{"compound": "As39Si8Se35S18 glass", "method": "a learned potential", "specific mass [g/cm3]": 3.621, "atomic density (N) [atoms/nm³]": 33.615, "mean coordination number (MCN)": 2.557}
{"compound": "Ge14Se56Te30 glass", "method": "r2SCAN+rVV10", "remark": "a learned potential made the glass", "gravimetric density [g/cm3]": 4.718, "modulus of elasticity [GPa]": 15.058, "average CN": 2.353, "mean bond length ⟨d⟩ [Å]": 2.495, "formation energy E_f [eV atom⁻¹]": -0.033}
{"compound": "Co56Fe23B21 glass", "method": "DFT (r2SCAN)", "remark": "a learned potential made the glass", "specific mass [g/cm3]": 8.02}
{"compound": "Sb30Si15Se55 glass", "method": "r2SCAN+rVV10", "remark": "a learned potential made the glass", "gravimetric density [g/cm3]": 4.502, "modulus of elasticity [GPa]": 18.694, "average CN": 2.653, "mean bond length ⟨d⟩ [Å]": 2.524, "formation energy E_f [eV atom⁻¹]": -0.238}
{"compound": "Si0.8Sc0.2O1.335N0.377 glass", "method": "a learned potential", "specific mass [g/cm3]": 2.665, "atomic density (N) [atoms/nm³]": 74.905, "average cation coordination": 4.273}
{"compound": "85HfO2–15ZrO2 glass (mol%)", "method": "r2SCAN+rVV10", "remark": "a learned potential made the glass", "specific mass [g/cm3]": 8.95}
{"compound": "amorphous Ge37As23Se40", "method": "r2SCAN+rVV10", "remark": "a learned potential made the glass", "gravimetric density [g/cm3]": 4.711, "modulus of elasticity [GPa]": 30.681, "average CN": 2.970, "mean bond length ⟨d⟩ [Å]": 2.449, "formation energy E_f [eV atom⁻¹]": -0.072}
{"compound": "amorphous Co70B25W5", "method": "DFT (r2SCAN)", "remark": "a learned potential made the glass", "specific mass [g/cm3]": 9.12}
{"compound": "67.5HfO2–20.5Nb2O5–11.9Y2O3 glass (mol%)", "method": "r2SCAN+rVV10", "remark": "a learned potential made the glass", "specific mass [g/cm3]": 7.14}
{"compound": "47Al2O3–27Y2O3–26.1SiO2 glass (mol%)", "method": "r2SCAN+rVV10", "remark": "a learned potential made the glass", "specific mass [g/cm3]": 3.77}
{"compound": "amorphous Ni51Si33Nb16", "method": "DFT (r2SCAN)", "remark": "a learned potential made the glass", "gravimetric density [g/cm3]": 7.308, "average CN": 11.81, "mean bond length ⟨d⟩ [Å]": 2.575, "formation energy E_f [eV atom⁻¹]": -0.424}
{"compound": "45.4HfO2–25.9TiO2–20.5SiO2–8.1Al2O3 glass (mol%)", "method": "r2SCAN+rVV10", "remark": "a learned potential made the glass", "specific mass [g/cm3]": 5.93}